Simulation summary

rev-vdW-DF2 gives Sr<sub>2</sub>CaSSe<sub>2</sub> [C2/c] (remark: doubtful: it includes the strain energy of another functional's geometry) a ΔE<sub>mix</sub> vs. Immm Sr<sub>3</sub>SSe<sub>2</sub> and Immm Ca<sub>3</sub>SSe<sub>2</sub> of 13.15 meV per atom.